Simulation summary

Formula & Case & Theory & Remark & Shortest bond from adsorbate Mg to surface N [Å] & Largest change in Mg-C bond length on adsorption [Å] & Largest change in carbon-carbon bond length on adsorption [Å] \\
\hline
MgCp2 adsorbed on β-Si3N4(0001) with 6.0 NH2 and 6.0 NH per nm² & coverage 0.67 per nm², intact & r²SCAN+rVV10 & partly dissociated, with a bond stretched by over 18% & 2.17 & 0.977 & 0.015 \\